Ca2MgCu2 (P-3m1), Al_Mg defect, sublattice concentration 1/6
functional: r2SCAN+rVV10
ΔE_sub: -0.79 eV

Ir3Rh (100) surface (I4/mmm), 5.7 Å slab
functional: DFT-HSE06
work function Φ: 5.34 eV

MgTl2SiTe4 (100) surface (I-42m), 12.5 Å slab
functional: DFT-HSE06
E_vac − E_CBM: 4.53 eV

BaCaGa (101) surface (P4/nmm), 17.2 Å slab
functional: rVV10
work function Φ: 2.65 eV

LaRh2NiGa4 (10-10) surface (R-3m), 6.0 Å slab
functional: BEEF-vdW
work function Φ: 4.16 eV

LuAuIn (P-62m), (10-10) surface, 13.3 Å film
functional: DFT-HSE06
calculated Eg: 0.00 eV

MgAg3In3 (10-11) surface (R-3), 12.7 Å slab
functional: DFT-HSE06
density of states within about 0.2 eV of the Fermi energy: 0.314 states/eV per atom

GaAl3N2P2 (P3m1), Zn_Ga defect, sublattice concentration 1/4
functional: BEEF-vdW
remark: doubtful: it includes the strain energy of another functional's geometry
ΔE_sub: 0.32 eV

Ti2Pd2GaBi (110) surface (I-42d), 8.6 Å slab
functional: DFT-HSE06
valence band maximum below the vacuum level: 4.21 eV

AgCoF4 (010) surface (Cmmm), 14.5 Å slab
functional: PBEsol+U
remark: not the ground state
E_vac − E_CBM: 6.34 eV

Hf4MoPd (P4/mmm)
functional: MACE-MPA-0 (machine-learned potential)
remark: without LO-TO splitting
highest Γ-point phonon frequency: 142 cm⁻¹

SnSSe (P63mc), sheet, 3 layers
functional: PBE0@PBE
calculated direct gap Eg,dir: 2.287 eV